Calculated properties

With DFT (PBEsol), we obtain for Sr11Ga4Sn3 (Fm-3m, #225) a shear modulus of 18 GPa and a Young's modulus of 44 GPa.
Calculations on silver aluminum telluride (P-4m2, #115) with r2SCAN meta-GGA yield a bulk modulus of 48 GPa.
With r2SCAN meta-GGA, we obtain for Lu2NS (P6_3/mmc, #194) a logarithmic mean energy of the phonons that couple in r2SCAN of 22.6 meV, a London penetration depth without defects in r2SCAN of 59 nm, a coherence length without defects in r2SCAN of 196 nm, a spread of the superconducting gap over the Fermi surface in r2SCAN of 52 % and a product of λ and the phonons' mean square energy in r2SCAN of 530 meV².
With AMSET without the carriers' screening of phonons (r²SCAN's bands fitted to HSE06's, with spin-orbit coupling), we obtain for Mg2CdO3 (P-3m1, #164) a mobility of electrons at 900 K by AMSET of 13 cm²/(V s), a peak power factor with electrons at 900 K by AMSET of 2.1 μW/(cm K²), a Seebeck coefficient with 10¹⁹ electrons per cm³ at 900 K by AMSET of -271 μV/K, a peak figure of merit with electrons at 900 K for an assumed lattice of 0.16, a mobility of electrons at 900 K by AMSET along the second-best axis of 13 cm²/(V s) and a rate at which polar phonons scatter electrons in the pure crystal at 900 K of 373.1 per ps.